Computed values

* a-SiO<sub>2</sub> with an OH site density of 4.1 sites/nm², reaction O-H* + RuCp2 → O-Ru(C5H5)* + CpH (RuCp2 = bis(cyclopentadienyl)ruthenium) at a full inhibitor layer of butylphosphonic acid (bound by BuPO3H2 + OH* → PC4H10O3* + H2O; 3.4 per nm²), less one molecule per cell,, 1.45 nm² cell: ωB97M-V//r2SCAN+rVV10 (remark: not checked against measurements; an unconfirmed saddle; one patch of a glass that a learned potential made; the slab has a lower form) ΔE‡ relative to the separated reactants 1.46 eV, surface reaction barrier starting from the adsorbed state 2.51 eV, shift of the transition-state energy by the inhibitor, inhibited less uninhibited surface, each at its best site 0.65 eV
* aqueous-phase oxidation of SiF<sub>3</sub>-SiH<sub>3</sub> (a model cluster for silicon) by HO<sub>2</sub>⁻ at the Si-Si bond, 3 further explicit waters, etchant at 1 mol/L, multistep oxidation: DLPNO-CCSD(T)/CBS//B3LYP-D4 plus ωB97M-V/SMD solvation (remark: this method missed its lab check) ΔG of the reactant complex vs. separated reactants (25 °C) 20.5 kJ/mol, ΔG(INT1, adduct) at 25 °C relative to separated reactants 22.8 kJ/mol, free energy of intermediate 2 (an adduct) with respect to the isolated reactants at 25 °C -56.7 kJ/mol, ΔG(separated reactants → TS3, 25 °C) for Si–O formation coupled with 3 H transfers 20.5 kJ/mol, free energy of adduct intermediate IM3 with respect to the isolated reactants at 25 °C -25.2 kJ/mol, free energy ΔG of the fourth reaction intermediate referenced to infinitely separated reactants (adduct, 25 °C) -51.1 kJ/mol
* La+Nb co-substituted HfO<sub>2</sub> with the tetragonal P42/nmc structure (cation-site fractions: 12.5% La, 12.5% Nb), stress-free, one quasi-random Hf24La4Nb4O64 cell: DFT-PBEsol (remark: not checked against measurements) min(a<sub>pc</sub>, b<sub>pc</sub>, c<sub>pc</sub>) 5.129 Å, intermediate pseudocubic lattice constant 5.140 Å, maximum pseudocubic lattice parameter 5.201 Å
* fourth transition state in the aqueous cleavage of the Si-Si bond of Si(OH)3-SiH3 (a cluster model of silicon) by water (helped by ethylenediamine), 3 further explicit waters, etchant at 1 mol/L, associative path; at this point: H transfer: ωB97M-V/SMD//B3LYP-D4 IAO partial charge of the central Si 1.86 e, IAO partial charge of the leaving silicon atom -0.01 e
* wurtzite AlN with Sc on 41.7% of the cation sites, with the dopants confined to every second basal plane, stress-free, Al28Sc20N48 cell, single domain: r2SCAN+rVV10 piezoelectric coefficient e<sub>33</sub> 1.97 C/m2, piezoelectric coefficient e<sub>31</sub> -0.59 C/m2, piezoelectric coefficient e<sub>15</sub> -0.30 C/m2, effective thin-film piezoelectric coefficient e<sub>31</sub>,f -1.80 C/m2
* adsorbate-free W (110) facet, Cl atom (bonded to Mo, and to 2 W of the surface) of intact adsorbed MoO2Cl2, coverage 0.88 per nm²: r2SCAN on r2SCAN+rVV10 geometries (remark: partly dissociated, with a bond stretched by over 18%; at best metastable, as a reacted form is lower) Q<sub>Bader</sub> of Cl (ground state) -0.62 e, QTAIM charge of Cl in the presence of the core hole, including the hole's charge -0.08 e, ΔN<sub>Bader</sub> of the adsorbate (core-hole state minus ground state, overestimates charge transfer) 0.62
* beta-Si<sub>3</sub>N<sub>4</sub>, nitrogen vacancy defect, charge -3, on the N site with 3 Si at 1.73 to 1.74 Å, atom: N with 3 Si at 1.67 to 1.87 Å, 3.0 Å from the defect: r2SCAN ΔSCF (remark: such values missed their lab check) ΔE<sub>B</sub>(N 1s) relative to the same site in the perfect lattice -2.53 eV, ΔE<sub>B</sub>(N 1s) relative to the perfect-crystal N site average -2.42 eV, initial-state contribution to the N 1s core-level shift relative to the same site in the perfect crystal -2.30 eV, final-state contribution to the N 1s core-level shift relative to the same site in the perfect crystal -0.23 eV
* the Ir adatom on fcc Ir(111), ideal cut: PBEsol + transition-state theory with r2SCAN vibrations (remark: the same calculation in r2SCAN missed its lab check) log10 D of the defect itself, not weighted by its concentration, in cm²/s at 300 °C -6.6, log₁₀(δD_s / cm³ s⁻¹) at 100 °C -43.1, log₁₀(δD_s / cm³ s⁻¹) at 300 °C -31.5, log₁₀(δD_s / cm³ s⁻¹) at 400 °C -28.3